Dy2Ni3B6 (space group Cmmm), (010) surface, ending in half a plane of Dy over 2 B / r2SCAN meta-GGA / work function Φ 2.69 eV
YbPtSb (space group F-43m), (110) surface, ending in YbPtSb over YbPtSb / r2SCAN meta-GGA / work function Φ 3.66 eV
cubic Laves phase Rh2Y(100), 2 Rh termination above Y / r2SCAN meta-GGA / work function Φ 4.25 eV
Al9Ni3La(01-12) (space group No. 155), LaAl termination above Al, Al and Ni2Al / r2SCAN meta-GGA / work function Φ 3.27 eV
Ga2Rh3Ni(0001) (space group No. 164), Ga termination above Rh / r2SCAN meta-GGA / work function Φ 4.68 eV
La2CP(001) (space group No. 1), a half layer of La termination above P / r2SCAN meta-GGA / work function Φ 1.96 eV
Co2Ni3Cu (space group P4/mmm), (101) surface, ending in CoNi over NiCu / r2SCAN meta-GGA / work function Φ 4.45 eV
HoNi2Ge2 (space group I4/mmm), (103) surface, ending in Ni over Ge / r2SCAN meta-GGA / work function Φ 4.27 eV